Simulation summary

HSE06-D3(BJ)//r²SCAN+rVV10 predicts that the etch step *Al + *NH2 + HF(g) + NH3(g) → *Al-F + NH3(g) + NH3(g) (HF turning NH2 into NH3, with NH3 as the proton's relay) on AlN(10-10) surface with one NH2 on every surface Al atom and one H on every surface N atom (computational cell spanning 0.93 nm² in the surface plane) (remark: not checked against measurements) has a co-adsorption energy of both molecules before reaction (negative if bound) of -1.11 eV, a reaction energy (from the separated reactants to the separated products) of -1.31 eV and a reaction energy (from the separated reactants to the adsorbed products, before desorption) of -1.32 eV. LAK on r²SCAN geometries predicts that an O atom (bonded to 4 In at 2.11 to 2.33 Å) in amorphous In2O3 (defect-free, quenched sample 6) (remark: such values missed their lab check; a learned potential made the glass) has a quadrupole coupling C_Q of ¹⁷O of 1.53 MHz. r²SCAN+rVV10 predicts that the band of the O-H stretch of OH bonded to Al and Hf (the higher in wavenumber of 2 such; one mode per cell) at the reacting site after the step O-H* + HfCl4 → O-HfCl3* + HCl on (1-102)-oriented α-Al2O3 with a hydroxylated surface (4.1 terminal and 4.1 bridging OH sites/nm²) (cell covering 1.2 square nanometres) (remark: not checked against measurements; the product may have lower forms) has an infrared intensity (per cell, field normal to the surface) of 7.1 km/mol. LAK on r²SCAN geometries predicts that an In atom (bonded to 5 O; 3.40 Å from the defect) at an O vacancy (charge +2; the missing O was bonded to 3 In; nearest metals In at 2.0 Å, In at 2.0 Å, In at 2.2 Å, In at 3.4 Å and In at 3.4 Å) in a-In-Zn-O (cation ratio In:Zn = 2:1) (remark: such values missed their lab check, which had only other elements; a learned potential made the glass) has a quadrupole coupling C_Q of ¹¹⁵In of 148 MHz. CCSD(T)//ωB97X-D3(BJ) predicts that dissociative electron ionisation of isolated Fe(CO)5 (products: Fe(CO)4, CO⁺, 2 e⁻) (remark: some of this molecule's thresholds have a large triples correction; a ground state's spin is unsure) has a thermochemical threshold energy at 0 K of 15.86 eV. LAK on r²SCAN geometries predicts that an In atom (bonded to 6 O; 3.37 Å from the defect) at an O vacancy holding one H (charge -1; as H on metal; the missing O was bonded to 1 In, 1 Ga and 2 Zn; nearest metals Zn at 1.9 Å, Zn at 2.0 Å, Ga at 2.2 Å, In at 2.2 Å and Ga at 3.4 Å) in amorphous In-Ga-Zn oxide (In:Ga:Zn = 1:4:1) (remark: such values missed their lab check, which had only other elements; a learned potential made the glass; metals trap two of the electrons, and in HSE06 such forms are almost never as stable as charge +1; includes a lasting rearrangement of the glass; the sign means little, as η is near 1) has a quadrupole coupling C_Q of ¹¹⁵In of -243 MHz. r2SCAN meta-GGA gives a Zn atom (neighbours O at 1.92, 2.00 and 2.01 Å; nearest metal Ga at 2.89 Å; 1.97 Å from the defect) at an O vacancy holding one H (charge 0; as H on metal; the missing O was bonded to 1 Ga and 2 Zn; nearest metals Zn at 1.8 Å, Ga at 1.9 Å, Zn at 2.0 Å, Zn at 2.7 Å and Zn at 3.3 Å) in glassy InGaZnO4 (remark: not checked against measurements; a learned potential made the glass; it may ionize in a larger cell; the isotropic part lacks core polarization; this form is never the stable one in HSE06) an isotropic ⁶⁷Zn hyperfine coupling of 68.1 MHz, a principal ⁶⁷Zn hyperfine value (smallest in size) of 61.1 MHz, a principal ⁶⁷Zn hyperfine value (middle in size) of 63.1 MHz and a principal ⁶⁷Zn hyperfine value (largest in size) of 80.1 MHz. TASK gives interstitial carbon close to the interface of Al2O3 with the (0001) face of 4H-SiC (3.1 Å into the amorphous Al2O3 from interface 1, the Si face, (0001), of 4H-SiC against Al2O3, bonded to 1 Al + 2 O at charge +2, bonded to 4 Al at charge -4) (remark: one site in one model; a metastable level in HSE06; the same calculation in HSE06 missed its lab check) a transition level above valence band of 4H-SiC (0/-1) of 1.50 eV. HSE06 ΔSCF on r²SCAN+rVV10 geometries gives a surface Sn atom (bonded to 5 O, and to O of the adsorbate; 1.4 Å below the adsorbate-free surface's top heavy atom; one of 2 alike) beside reacted acetylacetone (enol) (split into C5H7O2 (on Sn) and H (on O)) on bare rutile SnO2(110) (coverage 0.78 per nm²) (remark: its lab check passed, but had no case like this; its calibration, in a metal, may not carry over; other products may be lower) a core-level Sn 3d5/2 binding energy (from the vacuum level of the adsorbate-free surface, calibrated to one measured line) of 493.40 eV. r²SCAN+rVV10//rev-vdW-DF2 gives CH3_ads → CH2_ads + H_ads on aluminum-terminated NiAl(100) (remark: not checked against measurements) a reaction energy (each species adsorbed separately) of -0.18 eV. r²SCAN molecular dynamics gives one impact of a neutral 5 eV H atom on bare TiN(100) (incident along the normal, on a line that passes 1.08 Å from N at the top and 1.12 Å from Ti 0.2 Å below the top, slab at 0 K, depths below the host's highest atom, negative above it) (remark: the total energy wasn't well conserved; one trajectory, not a mean; leaves out the loss to the electrons, which may be larger) a gain in potential energy (at 71.2 fs) of 0.46 eV. PBEsol on HSE06 geometries predicts that Si-site Al neighboring O-site N (Al_Si–N_O) in zircon-type HfSiO4 (q = +1, S = 1/2, approximately C1 symmetry) (remark: this charge is never the stable one) has a net spin on all the Al atoms of 0.00 electrons, a net spin on all the Hf atoms of 0.00 electrons, a net spin on all the N atoms of 0.75 electrons, a net spin on all the O atoms of 0.24 electrons and a net spin on all the Si atoms of 0.01 electrons. transition-state theory on RPBE with r²SCAN+rVV10's prefactor gives a single Si adatom on Cu(110) (remark: the same calculation in r2SCAN+rVV10 missed its lab check on barriers; the prefactor is assumed, and may be tenfold off) a rate per path of exchange with a surface atom (25 °C) of 8.3e+07 s⁻¹, a rate per path of exchange with a surface atom (100 °C) of 7.4e+08 s⁻¹, a rate per path of exchange with a surface atom (250 °C) of 8.9e+09 s⁻¹ and a rate per path of exchange with a surface atom (400 °C) of 3.5e+10 s⁻¹. r²SCAN+rVV10 gives an orthorhombic (Pca2_1) Hf0.5Zr0.5O2(001) ferroelectric capacitor with W(110) electrodes at zero bias (8 cation planes thick, ordered alloy, bcc W strained to fit the film, single domain, polarization counted from cubic fluorite, with Ga in place of all the outermost cations and 1/2 O removed for each outermost cation at its top interface, polarized away from the top interface) (remark: not checked against measurements; an interface reacted) an out-of-plane electric field in the film (negative if it opposes the polarization) of -5.0 MV/cm. HSE06 hybrid DFT gives Nb on Ga's site in zinc-blende GaP in F-43m a zero phonon line (electron capture at charge +1) of 1.74 eV, a relaxation energy (electron capture at charge +1) of 0.15 eV, a mean phonon energy (electron capture at charge +1) of 33 meV, a lower bound on the Huang Rhys factor (electron capture at charge +1) of 4.4, a classical barrier to nonradiative capture (electron capture at charge +1) of 4.28 eV and an emission peak if radiative (electron capture at charge +1) of 1.59 eV. ωB97M-V//ωB97X-D3(BJ) gives gaseous TiPh(OMe)2 (name: dimethoxo(phenyl)titanium) (remark: not checked against measurements) an adiabatic ionization energy (the cation is rearranged) of 6.46 eV. rev-vdW-DF2 gives the band of the symmetric Mo-F stretch of F bonded to Mo (one mode per cell) at the reacting site before the step O-MoF5* + H2O → O-MoF4(OH)* + HF (earlier: MoF6 binds at O-H and loses F as HF) on hydroxylated monoclinic HfO2(-111), with 2.3 terminal OH and 2.3 bridging OH per nm² (1.3 nm² cell) (remark: not checked against measurements; other bonds also changed, which the equation doesn't show) an infrared intensity (per cell, field normal to the surface) of 53 km/mol. r2SCAN meta-GGA gives an O atom (bonded to 4 In; 3.04 Å from the defect) at an O vacancy (charge 0; the missing O was bonded to 2 In and 1 Ga; nearest metals Ga at 1.6 Å, In at 1.9 Å, In at 2.6 Å, Ga at 3.1 Å and In at 3.6 Å) in a-In-Ga-O (cation ratio In:Ga = 2:1) (remark: not checked against measurements; a learned potential made the glass; with the core hole its sign may differ) an initial-state O 1s binding-energy shift (relative to its element's mean in the defect-free film) of 0.01 eV and an initial-state O 1s binding-energy shift (relative to the same atom without the defect) of 0.15 eV. r²SCAN+rVV10//rev-vdW-DF2 gives the reaction SiHCl3* → SiCl3* + H* on Si-terminated C54-TiSi2(111) precovered with 8.8 CH3 per nm² (1.36 nm² cell) (remark: the same calculation in rev-vdW-DF2 missed its lab check on clean surfaces' barriers; the surface itself rearranges; the barrier may be too high, as the path starts above the reactants' lowest state; the layer rearranges into a higher form than its reference, and a lower one may exist; may include a further rebuilding of the surface; a lower path, on which other bonds change too, may exist; the barrier may be too low, as DFT didn't follow the whole path) an activation barrier from the adsorbed reactant of 1.80 eV. r²SCAN with HSE06 band edges predicts that Sr on Dy's site in Dy2O3 in Ia-3 (on the 8a site with 6 O neighbours at a mean 2.28 Å) (remark: this method missed its lab check) has a highest stable charge of 1 e and a lowest stable charge of -1 e. HSE06+D3(BJ)//r²SCAN+rVV10 predicts that a cluster of 4 Sn atoms on a single layer of 1T-SnS2 (lowest-energy isomer identified, without surface reaction) (remark: the same calculation in r2SCAN+rVV10 missed its lab check; the program warned about an electronic state) has a binding energy per atom against isolated adatoms (positive if bound) of 0.52 eV, a binding energy per atom against free atoms (positive if bound) of 2.81 eV and an energy to split into adsorbed clusters of 2 and 2 atoms of 1.54 eV. HISS gives Si on Ga's site with added H near the interface of Al2SiO5 on GaN(0001) (d = 3.5 Å into GaN, interface 1: Ga-polar GaN(0001)/Al2SiO5) (remark: one site in one model; the passivant doesn't stay bonded at the defect; not checked against measurements) a binding energy (positive if bound) relative to a free H atom (charge +1 before and after) of -0.92 eV, a binding energy (positive if bound) relative to a free H atom (Fermi level at the VBM of GaN) of 3.15 eV and a binding energy (positive if bound) relative to a free H atom (Fermi level at mid-gap of GaN) of 1.12 eV. PBEsol on r²SCAN+rVV10 geometries predicts that perovskite LaLuO3 ((111) film at -2% biaxial strain, space group P21/c, pseudocubic axes a ≤ b ≤ c) (remark: not checked against measurements) has a mean Born effective charge of La along a of 3.82 e, a mean Born effective charge of La along b of 4.31 e, a mean Born effective charge of La along c of 4.31 e, a mean Born effective charge of Lu along a of 3.80 e, a mean Born effective charge of Lu along b of 3.86 e and a mean Born effective charge of Lu along c of 3.86 e. PBEsol on r²SCAN+rVV10 geometries gives a vacuum-separated ZrO2 (100) slab containing 6 cation planes and constructed from the non-centrosymmetric orthorhombic structure (space group Pca2_1) (c as the polar axis, adsorbate-free 1×2 supercell of area 51 Å² containing 2 In_Zr and 1 V_O, dopants in the second cation layer from the surface) (remark: the same calculation in r2SCAN+rVV10 missed its lab check; the doped film is only metastable with the dopants in the middle; includes a rearrangement of a face with the dopants in the middle) a segregation energy from the film's middle (negative if favorable) of -0.175 eV per In.